DFT results

Formula  Case  Method  Remark  Result
the reaction Si3H8* → SiH3SiH2* + SiH3* on Si-terminated IrSi(011) (axes b < a < c) precovered with 7.6 Si per nm²  1.57 nm² cell  harmonic transition-state theory on RPBE//rev-vdW-DF2  -  log10 of the backward rate constant in s⁻¹ (300 °C, per site at unit coverages) -2.8; log10 of the reaction probability per collision from the gas (300 °C) -14.1
the reaction Ta(NH3)Cp(CO)2* → TaCp(CO)2* + NH3* on N-terminated ε-TaN(10-11)  -  harmonic transition-state theory on RPBE//rev-vdW-DF2  a pose with a barely broken bond is lower; further bonds break past the saddle  log10 of the backward rate constant in s⁻¹ (300 °C, per site at unit coverages) 0.2
reaction W(C6H6)2* → W(cyclo[CCHCHCHCHCH])(C6H6)* + H* on W(110)  -  harmonic transition-state theory on optB88-vdW//rev-vdW-DF2  the same calculation in rev-vdW-DF2 missed its lab check on barriers; an adsorbate's ring lies on the surface, and has nearly left its metal  log10 of the backward rate constant in s⁻¹ (300 °C, per site at unit coverages) -31.4
H₂_ads → 2 H_ads on Mo(321) (N(CH₃)₂ precoverage = 3.6 nm⁻²)  lateral cell area: 1.11 nm²  harmonic transition-state theory on rev-vdW-DF2  this method missed its lab check on clean surfaces' barriers  log10 of the backward rate constant in s⁻¹ (300 °C, per site at unit coverages) 2.0; log10 of the reaction probability per collision from the gas (300 °C, if the layer doesn't block it) 0.0
the reaction Pt(MeCp)(CH3)3* + O* → Pt(cyclo[C(CH2)CHCHCHCH])(CH3)3* + OH* on Pt(111)  -  harmonic transition-state theory on optB88-vdW//rev-vdW-DF2  the same calculation in rev-vdW-DF2 missed its lab check on barriers; an adsorbate's ring lies on the surface, and has nearly left its metal  log10 of the backward rate constant in s⁻¹ (300 °C, per site at unit coverages) -2.0
CH₃OH* → CH₃* + OH* on CO-precovered Ir(111) (3.9 CO/nm²)  lateral cell area: 1.03 nm²  harmonic transition-state theory on RPBE//rev-vdW-DF2  -  log10 of the backward rate constant in s⁻¹ (300 °C, per site at unit coverages) -2.7; log10 of the reaction probability per collision from the gas (300 °C, if the layer doesn't block it) -24.0
Si₂H₆* → SiH₃SiH₂* + H* over Si-terminated tetragonal MoSi₂(112) in the presence of 1.8 C₆H₆ per nm²  lateral cell area: 1.65 nm²  harmonic transition-state theory on optB88-vdW//rev-vdW-DF2  the same calculation in rev-vdW-DF2 missed its lab check on clean surfaces' barriers; an adsorbed state may be short-lived; DFT didn't follow the whole path  log10 of the backward rate constant in s⁻¹ (300 °C, per site at unit coverages) 2.8
reaction Al(N(CH3)2)2(Cp)* → Al(N(CH3)2)2* + (Cp)* on Al/Cu-terminated θ-CuAl2(101)  -  harmonic transition-state theory on rev-vdW-DF2  this method missed its lab check on barriers; the saddle has no imaginary mode on a rigid slab  log10 of the backward rate constant in s⁻¹ (300 °C, per site at unit coverages) 10.0; log10 of the reaction probability per collision from the gas (300 °C) 0.0
breakdown of CH₂CN already adsorbed on Ni/Si-terminated NiSi(111) into CH₂* and CN*  -  harmonic transition-state theory on RPBE//rev-vdW-DF2  -  log10 of the backward rate constant in s⁻¹ (300 °C, per site at unit coverages) -1.2
reaction Ni(tmeda)Cl* + Al(C2H5)3Cl* → Ni(tmeda)(C2H5)Cl* + Al(C2H5)2Cl* on Al-terminated NiAl(100)  tmeda: tetramethylethylenediamine  harmonic transition-state theory on r2SCAN+rVV10//rev-vdW-DF2  the same calculation in rev-vdW-DF2 missed its lab check on barriers; a bond is so stretched that an adsorbate may be little more than its pieces; a pose with a barely broken bond is lower; close to its periodic image, so may depend on the cell's size; a much lower path may exist; only an estimate, as no saddle converged; further bonds break past the saddle  log10 of the backward rate constant in s⁻¹ (300 °C, per site at unit coverages) 1.9
SiH₂Cl₂* → SiH₂Cl* + Cl* on Br-precovered, Si-terminated tetragonal WSi₂(112) (6.4 Br/nm²)  lateral cell area: 1.24 nm²  harmonic transition-state theory on optB88-vdW//rev-vdW-DF2  the same calculation in rev-vdW-DF2 missed its lab check on clean surfaces' barriers; the surface itself rearranges; the layer rearranges into a higher form than its reference, and a lower one may exist; the layer has a lower arrangement that the search missed  log10 of the backward rate constant in s⁻¹ (300 °C, per site at unit coverages) -5.5
reaction Hf(NH3)CpCl3* → Hf(NH3)CpCl2* + Cl* on Hf/N-terminated HfN(100)  -  harmonic transition-state theory on RPBE//rev-vdW-DF2  -  log10 of the backward rate constant in s⁻¹ (300 °C, per site at unit coverages) 9.8
the reaction H2O* → OH* + H* on Ru(0001) precovered with 2.9 CH2CHCH2 per nm²  1.02 nm² cell  harmonic transition-state theory on RPBE//rev-vdW-DF2  -  log10 of the backward rate constant in s⁻¹ (300 °C, per site at unit coverages) 5.4
surface reaction AlH(CH₃)₂_ad → Al(CH₃)₂_ad + H_ad on Al-terminated Al₃Ti(110) in the presence of 15.0 coadsorbed F per nm²  lateral cell area: 1.4 nm²  harmonic transition-state theory on r2SCAN+rVV10//rev-vdW-DF2  the same calculation in rev-vdW-DF2 missed its lab check on clean surfaces' barriers; the surface itself rearranges; the layer has a lower arrangement that the search missed; the saddle has no imaginary mode on a rigid slab; may include a further rebuilding of the surface  log10 of the backward rate constant in s⁻¹ (300 °C, per site at unit coverages) -2.9
reaction Rh(cyclo[CCH2CH2CHCHCH2CH2CH])(EtCp)* → Rh(EtCp)* + cyclo[CCH2CH2CHCHCH2CH2CH]* on Rh(100)  -  harmonic transition-state theory on r2SCAN+rVV10//rev-vdW-DF2  the same calculation in rev-vdW-DF2 missed its lab check on barriers; a much lower path may exist; DFT didn't follow the whole path; the saddle is mainly another motion than the bond's breaking  log10 of the backward rate constant in s⁻¹ (300 °C, per site at unit coverages) -3.5
Ni(N,N,N',N'-tetramethylethylenediamine)Cl₂* + AlI₃* → Ni(N,N,N',N'-tetramethylethylenediamine)Cl* + AlClI₃* on Al-terminated Ni₂Al₃(101̄1)  tmeda: tetramethylethylenediamine  harmonic transition-state theory on r2SCAN+rVV10//rev-vdW-DF2  the same calculation in rev-vdW-DF2 missed its lab check on barriers; an adsorbate has partly split; further bonds break past the saddle  log10 of the backward rate constant in s⁻¹ (300 °C, per site at unit coverages) 9.3